Compound  Theory  Remark  Result
ZrB$_{12}$ (110) [Fm$\bar{3}$m] on LaAlO$_{3}$ (11$\bar{2}$0) [R$\bar{3}$c]  r2SCAN+rVV10 with HSE06 band edges  this method failed a lab check: a barrier's change between two metals on one substrate  n-type Schottky barrier 1.32 eV; p-type Schottky barrier 3.93 eV
Mg$_{2}$GeO$_{4}$ (110) [Fd$\bar{3}$m] on top of KNbO$_{3}$ (010) [Amm2]  r2SCAN+rVV10  -  separation work 2.98 J m⁻²; minimum distance across the interface d$_{min}$ 1.79 Å; interfacial dipole 0.99 eV
SrGd$_{2}$O$_{4}$ (001) [Pnma] on top of ZrO$_{2}$ (100) [P4$_{2}$/nmc]  r2SCAN+rVV10  -  separation work 2.09 J m⁻²; minimum distance across the interface d$_{min}$ 2.09 Å; interfacial dipole 0.00 eV
TaPd2 on β-Ga2O3(100)  r2SCAN with HSE06 band edges  this method failed its lab check  n-type Schottky barrier 0.27 eV; p-type Schottky barrier 3.91 eV
HfH$_{2}$ (101) [I4/mmm] on LaInO$_{3}$ (110) [Pnma]  r2SCAN+rVV10 with HSE06 band edges  this method failed a lab check: a barrier's change between two metals on one substrate  n-type Schottky barrier 1.03 eV; p-type Schottky barrier 3.32 eV
Ti3Cu4 on Ge(111)  r2SCAN with HSE06 band edges  this method failed its lab check  n-type Schottky barrier 0.43 eV; p-type Schottky barrier 0.22 eV
Cu$_{6}$Sn$_{5}$ (100) [C2/c] on top of KTaO$_{3}$ (110) [Pm$\bar{3}$m]  r2SCAN+rVV10  -  minimum distance across the interface d$_{min}$ 1.95 Å; interfacial dipole 0.57 eV
Ni$_{3}$Sn$_{4}$/α-Ga$_{2}$O$_{3}$ (0001) contact  r²SCAN  -  interfacial energy γ 1.38 J m⁻²
interface of BiAlO₃ with CaHf₀.₅Sn₀.₅O₃ on BiAl₀.₇₅Y₀.₂₅O₃(001)  a dielectric-dependent hybrid with spin–orbit coupling  -  valence-band edge of BiAlO$_{3}$ above that of CaHf$_{0.5}$Sn$_{0.5}$O$_{3}$ 1.134 eV; calculated band gap E$_{g}$ of BiAlO$_{3}$ 2.864 eV; calculated band gap E$_{g}$ of CaHf$_{0.5}$Sn$_{0.5}$O$_{3}$ 7.087 eV
In0.5Al0.5As/AlAs0.5Sb0.5 on In0.9375Ga0.0625P(001)  HSE06 with spin–orbit coupling  -  conduction-band edge of AlAs$_{0.5}$Sb$_{0.5}$ above that of In$_{0.5}$Al$_{0.5}$As 0.362 eV; valence-band edge of In$_{0.5}$Al$_{0.5}$As above that of AlAs$_{0.5}$Sb$_{0.5}$ -0.283 eV; calculated band gap E$_{g}$ of In$_{0.5}$Al$_{0.5}$As 1.453 eV; calculated band gap E$_{g}$ of AlAs$_{0.5}$Sb$_{0.5}$ 1.532 eV
W (110) coating on Sn-terminated 211 MAX-type Zr$_{2}$SnC (0001)  r2SCAN+rVV10  -  ideal work of separation (W$_{sep}$) 3.62 J m⁻²; interfacial work of adhesion (bounded above by 2γ of the metal) 3.62 J m⁻²; Young contact angle θ$_{Y}$ 94 degrees; equilibrium interface separation d$_{eq}$ 2.34 Å
interface between crystalline W$_{3}$ZrC$_{4}$ and amorphous ZrO$_{2}$, with 7 interfacial O atoms per nm²  r²SCAN  a learned potential made the glass  vacuum work function of the electrode cleaved from the insulator 4.955 eV